First-principles data

scheelite strontium tungsten oxide(114) slab (I4_1/a, No. 88) by r2SCAN meta-GGA → surface formation energy 0.66 J/m²
Pb2ZrTiO6 (I4mm), (100) surface by r2SCAN meta-GGA → surface formation energy 0.99 J/m²
Pt5Co4(301) slab (I4/mmm, No. 139) by r2SCAN meta-GGA → surface formation energy 1.76 J/m²
Sc2OsRh (Fm-3m), (110) surface by DFT (PBEsol) → surface formation energy 2.16 J/m²